Calculated properties

reaction Mo(C6H6)2* → Mo(cyclo[CCHCHCHCHCH])(C6H6)* + H* on Mo(321) precovered with 10.8 H per nm², lateral cell area: 1.67 nm² | r2SCAN+rVV10//rev-vdW-DF2 (remark: the same calculation in rev-vdW-DF2 missed its lab check on clean surfaces' barriers) | transition-state energy referenced to the vapour-phase reactant -3.14 eV
elementary step H$_{2}$* → 2H* on Ru(10-15) with a H precoverage of 14.8 × 10¹⁴ atoms/cm², lateral cell area: 1.35 nm² | RPBE//rev-vdW-DF2 (remark: the layer has a lower arrangement that the search missed) | transition-state energy referenced to the vapour-phase reactant 0.02 eV | E$_{TS}$(covered) − E$_{TS}$(clean), both relative to the gas phase 0.30 eV
reaction Ti(N(CH3)2)2Cl2* → Ti(CH3NCH2)(N(CH3)2)Cl2* + H* on Al-terminated γ-TiAl(110) precovered with 6.6 H per nm², lateral cell area: 1.37 nm² | rev-vdW-DF2 (remark: this method missed its lab check on clean surfaces' barriers; the layer has a lower arrangement that the search missed; counts from the reactant's rearranged layer; the top may be too high, as its layer is in a higher form than the reactant's) | transition-state energy referenced to the vapour-phase reactant -0.88 eV | E$_{TS}$(covered) − E$_{TS}$(clean), both relative to the gas phase 0.09 eV
elementary step SiHCl$_{3}$* → SiHCl$_{2}$* + Cl* on CoSi(100) (Co/Si termination) precovered with 8.5 Cl nm⁻², lateral cell area: 1.17 nm² | RPBE//rev-vdW-DF2 (remark: the saddle has no imaginary mode on a rigid slab; the layer rearranges into a higher form than its reference, and a lower one may exist; any barrier to entering the layer is left out) | transition-state energy referenced to the vapour-phase reactant 4.58 eV